DFT results

- zinc silicate-II(101): r2SCAN surface energy σ 1.15 J/m2
- Ia-3 Gd2O3(110) on Pm-3m SrTiO3(110): r²SCAN+rVV10 with HSE06 band edges (remark: 4f levels left out) valence-band offset (film minus the substrate) 0.760 eV, conduction-band offset (film minus the substrate) 2.82 eV
- Ba₂ZnAs₂ (010) (Ibam) on BN (110) (F4̄3m): r²SCAN+rVV10 interface separation energy 0.507 J/m2, shortest interfacial contact distance 3.01 Å, dipole-induced potential shift at the interface -1.29 eV
- CdZnTe₂ (100) (P4̄m2) [zincblende (110)]/PbSb₂O₆ (101̄1) (P3̄1m) interface: r²SCAN+rVV10 with HSE06 band edges valence-band offset (film minus the substrate) 1.87 eV, conduction-band offset (film minus the substrate) 0.185 eV
- 1L-antimonene on a Bi (0001) electrode: r²SCAN+rVV10 work of separation without relaxation 0.326 J/m2, vertical distance between the monolayer and the surface 3.09 Å, contact work function 4.06 eV, shift of the vacuum level caused by the 2D overlayer -0.0724 eV
- TiN (100) (Fm3̄m) on KZnF₃ (100) (Pm3̄m): r²SCAN+rVV10 shortest interfacial contact distance 2.07 Å, dipole-induced potential shift at the interface -0.0114 eV
- Fddd SrN6(001) on Fm-3m MgO(100): r²SCAN+rVV10 interface separation energy 0.415 J/m2, shortest interfacial contact distance 2.33 Å, dipole-induced potential shift at the interface 0.683 eV
- Hf₂Te (No. 194): r2SCAN average volume per atom 23.5 A^3/atom
- Ti₂AlN (0001) (P6₃/mmc) on Sb₂AsS₂ (201̄) (C2/m): r²SCAN+rVV10 shortest interfacial contact distance 2.33 Å, dipole-induced potential shift at the interface 0.768 eV
- TaO₂ (100) (P4₂/mnm) on Mg₄Nb₂O₉ (0001) (P3̄c1): r²SCAN+rVV10 (remark: this method failed a lab check: work of separation) interface separation energy 0.691 J/m2
- TaAs₂ (201̄) (C2/m) on HfS₂ (0001) (P3̄m1): r²SCAN+rVV10 shortest interfacial contact distance 3.28 Å, dipole-induced potential shift at the interface -0.157 eV
- TaNbAl6 (P4/mmm): r2SCAN bulk modulus B 140 GPa